Computed values

RuTi₃ [P4/mmm, #123] by PBEsol => density of states within about 0.2 eV of the Fermi energy 1.263 states/eV per atom, Fermi-surface average of v_F 2.849 10⁵ m/s, intraband plasma frequency ω_p (isotropic average) 4.671 eV, unscreened plasma energy in the basal plane 4.984 eV, intraband plasma energy for polarisation parallel to the c axis 3.973 eV, directionally averaged resistivity–mean free path product 7.987 10⁻¹⁶ Ω m²